First-principles data

Crystal; Case; Method; Remark; ¹⁷O isotropic hyperfine coupling constant [MHz]; Principal ¹⁷O hyperfine coupling constant of smallest magnitude [MHz]; Intermediate-magnitude ¹⁷O A-tensor principal component [MHz]; ¹⁷O HFC tensor principal value of greatest magnitude [MHz]
amorphous form of InGaZnO4; "O atom (neighbours Ga at 1.82 Å (which has 3 O), Ga at 1.96 Å (5 O), In at 2.14 Å (6 O); 3.2 Å from the defect) at an O vacancy (charge +1; the missing O was bonded to 2 In and 1 Ga; nearest metals Ga at 1.9 Å, In at 2.1 Å, In at 3.0 Å, Ga at 3.7 Å and Ga at 3.7 Å)"; HSE06 on r2SCAN geometries; "not checked against measurements; a learned potential made the glass; it may ionize in a larger cell; this form is never the stable one in HSE06"; -39.9; -32.7; -32.9; -54.2
In-Ga-O in the amorphous phase (In:Ga at. ratio 1:5); "O atom (neighbours Ga at 1.89 Å (which has 4 O), In at 2.20 Å (5 O), In at 2.27 Å (6 O), In at 2.34 Å (6 O); 3.32 Å from the defect) at an O vacancy holding one H (charge 0; as H on metal; the missing O was bonded to 1 In and 2 Ga; nearest metals Ga at 1.9 Å, In at 2.1 Å, Ga at 2.1 Å, Ga at 3.1 Å and Ga at 3.6 Å)"; LAK on r2SCAN geometries; "not checked against measurements; a learned potential made the glass; this form is never the stable one in HSE06"; -58.3; -49.5; -49.6; -75.7